Calculations on ordinary Si–Si bond in the vicinity of the Si(001)/Si4O5N2 interface (1.0 Å into the Si from interface 1, at a site bonded to 1 O + 3 Si) with TASK (remark: one site in one model; shallow levels aren't counted) yield a stable charge state throughout the Si band gap of 0.00 e.

Calculations on an N dangling bond (backed by two Si) near the interface of nitrided SiO2 on Si(001) (2.0 Å into the amorphous SiO2 from interface 2) with HSE06 (remark: one site in one model; shallow levels aren't counted) yield a stable charge state throughout the Si band gap of -1 e.